Calculated properties

crystal	symmetry	case	method	remark	magnetic moment [μ_B/atom]	measured
BiFeO3	R3c, no. 161	+1% (0001) biaxial strain	DFT-PBEsol	not the ground state	0.7	BiFeO3 (perovskite): saturation moment per atom = 0.01 μB (in a saturating field, 5 K, weak ferromagnetism of canted antiferromagnet, epitaxial film, SQUID magnetometry)
MnFe2Pt2Co7	Pmm2, no. 25	+1.5% shear, axes [100] and [010]	DFT-PBE	-	1.8	-
MnNiP	Pnma, no. 62	-	DFT-PBEsol	-	0.7	-
cubic perovskite CaCrO3	-	P = 2.5 GPa	DFT-PBEsol	doubtful	0.4	-
MoCr3O8	P2/m, no. 10	-2.4% strain applied along the [001] axis	DFT-PBEsol	-	0.6	-
EuCo2Al9	P6/mmm, no. 191	P = 15 GPa	DFT-PBE	-	0.6	-
MnBr2	C2/m	+1.6% biaxial strain in the (001) plane	HSEsol	-	0.0	-
FeSi2	Fm-3m, no. 225	-	DFT-PBE	doubtful	0.1	-
VTaSe4	P-6m2	-0.8% biaxial strain in the (0001) plane	DFT-PBEsol	-	0.1	-
TbAs	Fm-3m, no. 225	-0.5% strain applied along the [110] axis	DFT-r2SCAN	doubtful: the cell isn't fully relaxed	3.0	-
Ca2RuTaO6	P4/mmm, no. 123	-	DFT-PBE	-	0.1	-
EuFeCo4	Immm	-	PBE+U	-	0.3	-
MoVS4	P-6m2	at 1 GPa	DFT (LDA)	-	0.0	-
MgCo3Zn4O8	P3m1, no. 156	-	DFT-r2SCAN	-	0.2	-
TiNbRuCo	P4mm	-	DFT-PBE	-	0.4	-
NaCrTeS4	P2/m, no. 10	-4.5% strain applied along the [010] axis	DFT-PBEsol	-	0.4	-